At the LAK + Boltzmann transport with a constant mean free path level, orthorhombic Bi₃Ni [Pnma] (r2SCAN-optimized geometry with lattice parameters b < a < c) (remark: the same calculation in r2SCAN missed its lab check; without dispersion, so weakly bound layers or chains may lie too far apart; a component's sign depends on the scattering that is assumed; so anisotropic that a polycrystal's value can lie far from the mean) shows an ordinary RH at 295 K (H ∥ a, low-field limit, negative if electron-like) of 2.89 ×10⁻¹⁰ m³/C, a normal Hall coefficient at 295 K (low field along b, negative for n-type conduction) of 3.97 ×10⁻¹⁰ m³/C, a low-field ordinary Hall coefficient RH at 295 K for B ∥ c of 5.08 ×10⁻¹⁰ m³/C and an ordinary ⟨RH⟩ (295 K, B → 0, orientation average) of 3.98 ×10⁻¹⁰ m³/C.
According to r²SCAN+rVV10, the reaction [C6H15O3Si]* + Ru(EtCp)2 → EtCp* + [C6H15O3Si]Ru(EtCp)* (Ru(EtCp)2 = bis(ethylcyclopentadienyl)ruthenium) at a full inhibitor layer of trimethoxy(propyl)silane (bound by Si(nPr)(OMe)3 → SiC6H15O3* + ½ H2; 1.9 per nm²) on bare Ru(0001) (1.57 nm² cell) (remark: not checked against measurements; a higher saddle may lie on the way) has a TS energy relative to separated reactants of 3.05 eV and an ETS − EIS, with the adsorbed state as initial state (IS) of 3.91 eV.
At the HSE06 (relaxed in HSE06) level, F on O's site in amorphous InGaZnO4 of low density (5.53 g/cm³) (Fermi level at the conduction band minimum, against ½F2 and ½O2) (remark: a learned potential made the glass; not checked against measurements) shows a SD of E_form over sites (charge state +1) of 0.39 eV.
At the ωB97M-V//ωB97X-D3(BJ) level, gaseous SnCl3(OtBu) (name: (tert-butoxo)trichlorotin) shows an O(2p) character of the hole left by vertical ionisation of 63 %, a C(2p) character of the hole left by vertical ionisation of 24 %, a Cl(3p) character of the hole left by vertical ionisation of 4 %, a H(1s) character of the hole left by vertical ionisation of 4 % and an rms radius of the orbital vacated by ionization without geometry relaxation of 1.6 Å.
At the rev-vdW-DF2//r²SCAN+rVV10 level, Ti(NMe2)4 adsorbed on Si(111), with one H on each top Si atom (intact molecule, surface coverage 0.87 nm^-2) (remark: not checked against measurements) shows an adsorption energy E_ads (negative = exothermic) of -0.52 eV.
According to ωB97M-V//r²SCAN+rVV10 with a CCSD(T) cluster correction, the reaction N-H* + SiMe(NMe2)3 → N-SiMe(NMe2)2* + HNMe2 (first ligand exchange) on β-Si₃N₄(0001) with 6.0 surface NH₂ and 6.0 surface NH species per square nanometre (cell cross-section 1.50 nm² parallel to the surface) (remark: r2SCAN+rVV10 missed its lab check on barriers) has a surface reaction barrier from the adsorbed reactant, E_act of 2.08 eV, a transition state energy with respect to the isolated reactants of 1.38 eV, an Eb,rev referenced to the adsorbed products of 2.21 eV and an overall energy barrier including desorption (largest rise from any state to a later one) of 2.08 eV.
At the r²SCAN on HSE06 geometries level, the Oᵢ–Oᵢ complex in α-quartz SiO₂ (charge 0, spin 1, about C1 symmetry, nucleus: O with 2 Si at 1.61 to 1.62 Å, 2.41 Å from the atom with the most spin) (remark: in a test radical the isotropic part was over 25% off the all-electron value) shows a ¹⁷O isotropic hyperfine coupling constant of -3.71 MHz and an anisotropic part b of the ¹⁷O hyperfine interaction (A∥ = a_iso + 2b) of -1.46 MHz.
At the LAK on r²SCAN geometries level, an O atom (bonded to 1 In, 1 Ga and 1 Zn; 3.35 Å from the defect) at an O vacancy holding two H (charge 0; as two H on metals; the missing O was bonded to 1 In and 2 Ga; nearest metals Ga at 1.8 Å, In at 2.1 Å, Ga at 2.5 Å, Zn at 3.3 Å and Ga at 3.4 Å) in amorphous In-Ga-Zn-O (In:Ga:Zn = 2:3:1) (remark: such values missed their lab check; a learned potential made the glass) shows a NQCC C_Q for ¹⁷O of 4.86 MHz.
According to rev-vdW-DF2, CH2CHC adsorbed on Co(0001) has a shortest C-Co distance (adsorbate C, surface Co) of 1.84 Å, a longest intra-adsorbate C-C bond length of 1.46 Å and a length of the longest C-H bond within the adsorbed species of 1.13 Å.
According to RPBE//rev-vdW-DF2, the reaction Sc(Me-amd)3* + H* → Sc(Me-amd)2* + HMe-amd* on Al/Sc-terminated Al3Sc(111) (HMe-amd: N,N'-dimethylacetamidine, Me-amd: N,N'-dimethylacetamidinate) (remark: the saddle is only one stage's, and another may be higher; DFT didn't follow the whole path) has an activation energy relative to the separately adsorbed reactants of 1.25 eV.
At the r²SCAN (VASP) level, Ge substituting for As at an intrinsic stacking fault (ISF) on (111) in cubic GaAs [F4̄3m] (net charge -1 e) shows a Bader charge on Ge at the site closest to the fault plane of -0.4 e, a closest germanium–gallium contact at the position nearest the plane of the fault of 2.400 Å, an off-center displacement of Ge at the site closest to the fault plane of 0.00 Å, a Bader charge of Ge far from the fault of -0.4 e, a d_min(Ge–Ga) far from the fault of 2.396 Å and a Ge off-site displacement (far from the fault plane) of 0.00 Å.
According to DFT (r2SCAN), Nᵢ in α-GaN (N↑ − N↓ equivalent to 1 μB at q = 0 and 0 μB at q = -1) has a generalised configuration coordinate offset ΔQ between the 0 and -1 charge states of 1.38 amu^½ Å and a largest single-atom relaxation between charge states 0 and -1 of 0.10 Å.